Computed values

Within r2SCAN+rVV10//rev-vdW-DF2, the reaction IrF6* → IrF5* + F* on Ir(111) precovered with 21.3 B per nm² (1.03 nm² cell) (remark: the same calculation in rev-vdW-DF2 missed its lab check on clean surfaces' barriers; the surface itself rearranges; an adsorbed state may be short-lived; the search may have missed a lower arrangement of the layer) is found to have an activation energy (E_a) relative to the adsorbed reactant state of 0.04 eV.

Within optB88-vdW//rev-vdW-DF2, the reaction H2* → 2 H* on Ru(10-15) precovered with 1.8 chd per nm² (1.69 nm² cell, chd: 1,3-cyclohexadiene) (remark: the same calculation in rev-vdW-DF2 missed its lab check on clean surfaces' barriers; an adsorbed state may be short-lived; it may split as it lands) is found to have an activation energy (E_a) relative to the adsorbed reactant state of 0.02 eV.